Computed values

formula & symmetry & case & measured & functional & result \\
\hline
AlMoO$_{3}$(PO$_{4}$) & P2$_{1}$/c, #14 & - & - & r2SCAN+rVV10 & formation energy -2.52 eV per atom \\
Pt$_{3}$AlO$_{2}$ & P3m1, #156 & - & - & DFT-r2SCAN & formation energy -1.43 eV per atom \\
Pd$_{2}$HfTaSe$_{6}$ & C2/m, #12 & - & - & r2SCAN+rVV10 & formation energy -0.86 eV per atom \\
Ba$_{3}$FeTiN$_{4}$ & Cmce, #64 & - & - & DFT-r2SCAN & density 5.32 g/cm³; energy above competing phases -15 meV/atom; cohesive energy 4.92 eV/atom \\
W$_{2}$Al$_{4}$Si & C2/m, #12 & - & - & DFT-r2SCAN & magnetic moment 0.00 μB per atom \\
Co3Ni4Pt & P4/mmm & double counting: fixed, bands: r2scan, kelvin: 600 & - & r2SCAN+DMFT at 600 K with a fixed double counting, paramagnetic & paramagnet's gap by DMFT 0.0 eV; paramagnet's largest lasting local moment along one axis by DMFT 0.95 μB; largest instantaneous local moment along one axis by DMFT 1.64 μB \\
MgGe$_{2}$Bi$_{2}$ & R$\bar{3}$m, #166 & - & - & r2SCAN+rVV10 & formation energy 0.07 eV per atom \\
Bi$_{2}$S$_{5}$ & C2, #5 & - & - & r2SCAN+rVV10 & formation energy -0.22 eV per atom \\
PdTl & P2$_{1}$3, #198 & (210) slab & - & DFT-r2SCAN & work function 4.07 eV \\
Sc$_{3}$GaO$_{4}$ & P2$_{1}$/c, #14 & - & - & DFT-r2SCAN & density 4.27 g/cm³; energy above competing phases 98 meV/atom; cohesive energy 6.49 eV/atom; states at Fermi level 0.06 per eV per atom \\
ZrMo2O5 & Cmcm & - & - & DFT-r2SCAN & density 5.88 g/cm³; energy above competing phases 214 meV/atom; cohesive energy 6.27 eV/atom \\
CrNiSi$_{2}$ & R3, #146 & - & - & DFT-r2SCAN & volume 11.6 Å³ per atom \\
B$_{5}$C$_{2}$ & C2/c, #15 & - & - & DFT-r2SCAN & theoretical band gap 3.22 eV \\
SiB2CS2 & R3m & - & - & DFT-HSE06 & theoretical least direct gap 4.02 eV \\
OsGaAl & Fdd2, #43 & - & - & DFT-r2SCAN & formation energy -0.43 eV per atom \\
BaCdOS & I$\bar{4}$m2, #119 & (110) slab & - & DFT-r2SCAN & surface energy 0.60 J/m² \\
Cu4ZrO4 & P21/c & - & - & DFT-r2SCAN & volume 13.0 Å³ per atom \\
YPtCrO$_{5}$ & Pbam, #55 & - & - & r2SCAN+U & formation energy -2.26 eV per atom \\
CuNiCoSnS$_{4}$ & P2$_{1}$, #4 & - & - & r2SCAN+rVV10 & largest atomic moment 2.16 μB; magnetisation 0.00 T; lead of parallel spins over the best other order -16 meV per magnetic atom \\
spinel MgMn$_{2}$O$_{4}$ & I4$_{1}$/amd, #141 & - & MgMn2O4 (phase not stated): saturation moment per atom = 0.029 μB (4.2 K, approximate) & r2SCAN+U & largest atomic moment 3.33 μB; magnetisation 0.00 T; lead of parallel spins over the best other order -46 meV per magnetic atom \\
Mn$_{4}$Fe$_{5}$ & P2$_{1}$/m, #11 & - & - & DFT-r2SCAN & density 7.28 g/cm³; energy above competing phases 80 meV/atom; cohesive energy 3.95 eV/atom; states at Fermi level 0.60 per eV per atom \\
YFe3Al2 & P6/mmm & double counting: fixed, bands: r2scan, kelvin: 600 & - & r2SCAN+DMFT at 600 K with a fixed double counting, paramagnetic & paramagnet's gap by DMFT 0.0 eV \\
V$_{3}$Ni$_{20}$B$_{6}$ & Fm$\bar{3}$m, #225 & - & - & DFT-r2SCAN & theoretical band gap 0.00 eV \\
Ti$_{2}$Zn$_{3}$Si & P2/m, #10 & - & - & DFT-r2SCAN & volume 14.4 Å³ per atom \\